amorphous In-Ga-O with In:Ga = 1:1, In atom (with a share of the trapped electrons; neighbours O at 2.05, 2.10 and 2.13 Å; nearest metal In at 2.75 Å; 1.56 Å from the defect) at an O vacancy with one H 2.5 Å away (charge -1; as H on metal; the missing O was bonded to 3 In; the metals nearest to the vacant site are In at 1.6 Å, In at 1.9 Å, In at 2.2 Å, Ga at 3.2 Å and In at 3.5 Å) by HSE06 ΔSCF on r2SCAN geometries (remark: not checked against measurements; a learned potential made the glass; metals trap two of the electrons, and in HSE06 such forms are almost never as stable as charge +1; without the cell's charged background, about 0.2 eV higher per unit of positive charge) -> In 3d BE shift vs. mean In BE of the defect-free film -0.58 eV